Calculated properties

wurtzite BeO (P63mc), Hf on Be's site
functional: r2SCAN with HSE06 band edges
remark: a further charge may be stable
highest stable charge: 2 e
lowest stable charge: -4 e

C40 molybdenum disilicide, B interstitial defect
functional: DD-RSH-CAM
remark: a lower state may be missing; a charge may not be stable; this method missed its lab check
highest stable charge: 3 e

rutile tin dioxide (P4_2/mnm), Au interstitial defect
functional: r2SCAN with HSE06 band edges
remark: a lower state may be missing; a further charge may be stable; a charge may not be stable; the carriers may be the host's own
highest stable charge: 4 e

InSb (indium antimonide), B-for-Sb substitution
functional: hybrid DFT (HSE06)
remark: a further charge may be stable; this method missed its lab check
highest stable charge: 0.00 e
lowest stable charge: -2 e

InAs (indium arsenide), Sn-for-In substitution
functional: hybrid DFT (HSE06)
remark: this method missed its lab check
highest stable charge: 1 e
lowest stable charge: 0.00 e

zinc-blende boron arsenide, Cl interstitial defect
functional: DD-RSH-CAM
remark: a lower state may be missing; this method missed its lab check
highest stable charge: 1 e
lowest stable charge: -1 e

Pb2ZrTiO6 (R3m), Ga on Pb's site, on the 3a site with 9 O neighbours at a mean 2.77 Å
functional: DD-RSH-CAM
remark: this method missed its lab check
highest stable charge: 1 e
lowest stable charge: -1 e

2H-MoSe2 (P63/mmc), interstitial As
functional: hybrid DFT (HSE06)
remark: a lower state may be missing; a charge may not be stable; a further charge may be stable; this method missed its lab check
highest stable charge: 3 e

ZnInGaO4 (indium gallium zinc oxide) (R3m), Na-for-Ga substitution
functional: DD-RSH-CAM
remark: a further charge may be stable
highest stable charge: 0.00 e
lowest stable charge: -2 e

alpha-germanium telluride (R3m), Bi-for-Te substitution
functional: r2SCAN+rVV10 with HSE06 band edges
remark: this method missed its lab check
highest stable charge: 0.00 e
lowest stable charge: -1 e

3C-SiC (F-43m), P on C's site
functional: DD-RSH-CAM
remark: a further charge may be stable; this method missed its lab check
highest stable charge: 1 e
lowest stable charge: 0.00 e

AlSb (aluminum antimonide), As interstitial defect
functional: r2SCAN+rVV10 with HSE06 band edges
remark: a lower state may be missing
highest stable charge: 1 e
lowest stable charge: -1 e

ordered Ga0.125Al0.875N (Cm), Cr interstitial defect, alloy with an ordered atomic arrangement
functional: r2SCAN with HSE06 band edges
remark: a lower state may be missing; a further charge may be stable
highest stable charge: 3 e
lowest stable charge: 0.00 e

2H-molybdenum ditelluride (P6_3/mmc), Hf-for-Mo substitution
functional: DD-RSH-CAM
highest stable charge: 0.00 e
lowest stable charge: -2 e

inverse spinel zinc orthostannate (P4_122), C-for-Zn substitution, at the 4a Wyckoff position with 6 O nearest neighbours, average distance 2.13 Å
functional: r2SCAN with HSE06 band edges
remark: a lower state may be missing; a further charge may be stable
highest stable charge: 2 e
lowest stable charge: 1 e

ordered In0.75Al0.25As (P-43m), Fe-for-In substitution, alloy with an ordered atomic arrangement
functional: r2SCAN+rVV10 with HSE06 band edges
remark: this method missed its lab check
highest stable charge: 0.00 e
lowest stable charge: -1 e